Calculated properties

Task: estimate the r²SCAN+rVV10 result for the band of the Si-Si stretch of SiH3 bonded to Si (mixed with the motion of the slab's own bonds; one mode per cell) at the reacting site after the step Si2H6(g) → Si2H5* + H* (at the two atoms of one dimer (bare Si and bare Si)) on clean Si0.25Ge0.75(001)-2×1 (in-plane cell area of 2.5 nm²) (remark: the product may have lower forms).
Answer: ⟨d⟩ of the stretching bonds 2.344 Å, longitudinal Cartesian force constant between the bonded atoms 9.2 eV/Å² and contrib. of named motion to band 48 %

Task: estimate the HSE06 result for H_i in the interfacial region of HfO2 on Si(001) (6.9 Å into the amorphous HfO2 from interface 2, the lower (001) face of Si against HfO2, bonded to 1 O at charge +1, bonded to 2 Hf at charge -1) (remark: one site in one model).
Answer: distance from the H atom to its nearest bonded neighbor, O, in the +1 charge state 0.998 Å

Task: estimate the harmonic transition-state theory on optB88-vdW//rev-vdW-DF2 result for H elimination from AlH3(N(CH3)3)* on Mo(110) precovered by 5.3 I/nm², yielding AlH2(N(CH3)3)* + H* (in-plane cell area 1.12 nm²) (remark: the same calculation in rev-vdW-DF2 missed its lab check on clean surfaces' barriers; may be too fast, as any rise to the separated fragments isn't counted).
Answer: log10 of the probability of reaction per impinging gas molecule at 300 °C, provided the layer does not block it 0.0

Q: What does r²SCAN ΔSCF on HSE06 geometries give for a Si atom (bonded to 1 H at 1.48 Å and 3 Si at 2.32 to 2.35 Å; bonded to the added H; 4.7 Å into the Si0.75Ge0.25 from the Si0.75Ge0.25/SiO2 interface at the channel's upper face) at N on Si's site with added H (charge 0; 3.2 Å into the Si0.75Ge0.25 from the Si0.75Ge0.25/SiO2 interface at the channel's upper face) in a stack of HfO2/SiO2 on (001) Si0.75Ge0.25 coherently strained to silicon (remark: atoms' shifts narrowly missed their lab check; one small model of the interface; the alloy is an ordered stand-in; the frozen core made Si's shifts 12% too large in test molecules)?
A: The Si 2p core-level shift relative to the same atom in the defect-free structure is -0.31 eV.

Task: estimate the DD-r²SCAN result for a vacancy–Sc defect pair (v_O–Sc_Hf) in ordered Hf0.5Zr0.5O2 (space group Pc) (at an O site coordinated by 2 Hf and 2 Zr (mean distance 2.19 Å), magnetic moment 1 μB in charge state 0 and 0 μB in charge state -1, metastable configuration in charge state 0).
Answer: generalised configuration coordinate offset ΔQ between the 0 and -1 charge states 2.38 amu^½ Å and peak atomic displacement for the 0/-1 charge-state pair 0.11 Å

Q: What does r²SCAN+rVV10//rev-vdW-DF2 give for the elementary step CH3Cl* + * → CH3* + Cl* on Mo5Si3(110) with Si termination (remark: not checked against measurements)?
A: The energy change of the surface reaction, each species adsorbed on its own is -2.00 eV.

Q: What does r²SCAN on HSE06 geometries give for a Na–Al defect pair (Na_i–Al_Si) in quartz (silicon(IV) oxide) (space group P3221) (charge +1, spin 1/2, about C1 symmetry, nucleus: Al with 4 O at 1.68 to 1.81 Å, part of the defect, 1.81 Å from the atom with the most spin) (remark: HSE06, which gave the structure, may spread the hole too far)?
A: The ²⁷Al nuclear quadrupole coupling constant (NQCC) is 11.9 MHz and the Voronoi atomic spin population ρ is -0.012 electrons.

Task: estimate the DD-PBE0 result for N_O in amorphous Ga-Zn oxide (Ga:Zn = 1:2) (E_F at the conduction band edge, referenced to half the total energies of N2 and O2) (remark: a learned potential made the glass; not checked against measurements, and a related check on crystals missed; a single hole may be bound too weakly).
Answer: standard deviation of the formation energy over sites, charge state 0 0.21 eV

Q: What does HSE06 give for Sc on Si's site next to a vacancy of Si in 4H-SiC (space group P63mc) (on the quasi-cubic site of Si and the quasi-cubic site of Si, net spin 2 μB at charge -1 and 3 μB at charge -2, in a metastable form at charge -2) (remark: the same atoms are lower as another defect; the spin is unsure; the pair isn't bound at some charges)?
A: The charge-state transition level (-1/-2) referenced to the VBM is 2.04 eV and the charge-state transition level (-1/-2) under the CBM is 1.10 eV.

Q: What does rev-vdW-DF2 give for an ordered monolayer of the aminosilane C22H49NSi (O-H* + R-SiMe2(NMe2) → O-SiMe2R* + HNMe2, R = octadecyl) on Si(111), with one OH on each top Si atom (2.23 molecules/nm², 2 per cell) (remark: this kind of calculation missed its lab check; such tilts were far too large)?
A: The average tail tilt angle from the surface normal is 66 degrees.

Task: estimate the r²SCAN+rVV10 result for a C atom (in CH3O; bonded to 3 H and O) of reacted MeOH (split into CH3O (on Zr) and H (on O)) on clean monoclinic ZrO2(001) slab (surface coverage 0.93 nm⁻²) (remark: the surface is metastable, as it has a lower form; other products may be lower).
Answer: interatomic distance between bonded C and H atoms 1.09 Å, interatomic distance between bonded C and O atoms 1.42 Å and vertical distance above the highest heavy atom of the adsorbate-free surface 1.7 Å

Q: What does ωB97M-V/SMD//B3LYP-D4 give for IM2 (aqueous Ge–Si cleavage by OH⁻, GeH(SiH3)F-SiH3 cluster model of SiGe) (3 further explicit waters, etchant at 1 mol/L, associative path; at this point: with the bond broken and a new group on the center)?
A: The IAO charge on the leaving Si is -0.25 e and the Wiberg bond index (WBI) for the new Ge-O bond is 0.81.

Q: What does PBEsol give for the band of the O-H stretch of OH bonded to two Al (the lower in wavenumber of 2 such; one mode per cell) on a-Al2O3 surface at a coverage of 7.2 OH/nm² (in-plane cell area of 1.1 nm²) (remark: not checked against measurements; one small patch, and a learned potential made the glass)?
A: The out-of-plane IR intensity per cell is 48 km/mol.

Q: What does r²SCAN+rVV10 give for Co_1 on monolayer MoTe2 (no reaction with the surface) (remark: this method missed its lab check; an atom lies within the surface)?
A: The binding energy relative to the free atom (positive = bound) is 3.43 eV.

Task: estimate the rev-vdW-DF2//r²SCAN+rVV10 result for the reaction N(surface) + 3 HF(g) → 3 F(surface) + NH3(g) on AlN(0001), with three F for every four top Al atoms, after replacing 3.0 N per nm² by 3 F each (1.00 nm² cell) (remark: not checked against measurements; a rebuilt layer, which a real surface needn't reach; the polar slab has an unscreened field).
Answer: average ΔE of reaction over the coverage range from zero to the present coverage -4.22 eV and average reaction energy from 2.0 per nm² to this coverage -4.45 eV

Q: What does r²SCAN+rVV10 give for a Ge dangling bond back-bonded to three Si atoms near the SiO2/relaxed Si0.75Ge0.25(001) interface (0.5 Å into the Si0.75Ge0.25 from interface 2, total charge 0, reaction: Ge• + HCl → Ge-Cl + H) (remark: one path at one site in one model; the released atom ends up bonded, not free; not checked against measurements)?
A: The forward activation energy is 0.82 eV, the activation energy of the reverse reaction is 0.71 eV and the E_FS − E_IS is 0.10 eV.

Task: estimate the HSE06+rVV10 on r²SCAN+rVV10 geometries result for an isolated Pt atom on suspended defect-free single-layer 2H-WSe2, strained 4% biaxially in tension (remark: not checked against measurements; the top is a crossing of two electronic states; a trap on the path costs more to leave; assumes that the spin changes freely).
Answer: through-plane migration barrier across the sheet from the landing site 1.03 eV

Task: estimate the r²SCAN+rVV10 result for the tetragonal P42/nmc phase of HfO2 with La (3.12% of cation sites) and Y (3.12% of cation sites), charge-balanced by vacancies on 1.56% of the O sublattice (zero pressure, one Hf30LaYO63 SQS) (remark: this method missed its lab check; the tetragonal cell is distorted, and is tetragonal only on average).
Answer: energy relative to the polar orthorhombic Pca2_1 phase 22.1 meV per formula unit

Task: estimate the rev-vdW-DF2 result for CH2C(C)CH2* on Al/Cu-terminated η2-CuAl(001), Miller indices in the b < c < a setting (remark: this method missed its lab check).
Answer: formation energy with CH4(g) and H2(g) as reference states 4.24 eV

Task: estimate the HSE06 ΔSCF result for an In atom (bonded to 3 O at 2.03 to 2.18 Å and 1 In at 2.75 Å; 2.9 Å from the defect's centre; 1.1 Å into the amorphous InGaZnO4 from the interface) at an O vacancy with added H (charge +1; 1.3 Å into the amorphous SiO2 from the interface) in a stack of amorphous InGaZnO4 with an amorphous SiO2 overlayer (remark: atoms' shifts narrowly missed their lab check; one small model of the interface; includes a wider rearrangement of the stack; atoms move off their sites; the passivant doesn't stay bonded at the defect; a lower structure may be missing).
Answer: In 3d core-electron binding energy shift (ΔCEBE), zeroed at the interior average of the amorphous InGaZnO4 film without the defect 0.74 eV

Task: estimate the r²SCAN result for a Ga interstitial (Ga_i) in pentatitanium trisilicide (space group P63/mcm) (remark: not checked against measurements; it pushes an atom of Si off its site).
Answer: solution energy of Ga relative to bulk Ga 0.52 eV

Task: estimate the r²SCAN with semicore states result for an O atom (bonded to 1 In, 1 Ga and 2 Zn at 1.87 to 2.24 Å) in amorphous indium gallium zinc oxide with an atomic ratio of In:Ga:Zn = 1:3:2 (pristine, quenched model 8) (remark: such values missed their lab check; a learned potential made the glass).
Answer: oxygen-17 quadrupolar coupling C_Q -1.40 MHz

Task: estimate the RPBE//rev-vdW-DF2 result for CH3OH* decomposition to CH2OH* + H* over Ir(211) in the presence of coadsorbed ethylcyclopentadienyl (EtCp) at 1.6 nm⁻² (in-plane cell area 1.82 nm²) (remark: the barrier may be too high, as the path starts above the reactants' lowest state; any barrier to entering the layer is left out).
Answer: transition-state energy relative to the gas-phase reactant 0.48 eV

Task: estimate the rev-vdW-DF2 result for RhCl3(ads) on Si-precovered Rh(111) with an Si areal density of 9.9 × 10^14 cm⁻² (in-plane cell area 1.01 nm²) (remark: this method missed its lab check on clean surfaces; a bond is so stretched that an adsorbate may be little more than its pieces; it may split as it lands).
Answer: energy of adsorption (negative = exothermic) -6.55 eV